Simulation summary

At the r2SCAN on HSE06 geometries level, a Nb-on-Hf substitution neighboring a Ba-on-Hf substitution in monoclinic HfO2 [#14] (charge -2, spin 1/2, about C1 symmetry, nucleus: Ba with 7 O at 2.37 to 2.59 Å, part of the defect, 3.34 Å from the atom with the most spin) (remark: the sign means little, as η is near 1) shows an e²qQ/h of ¹³⁷Ba of -87.9 MHz.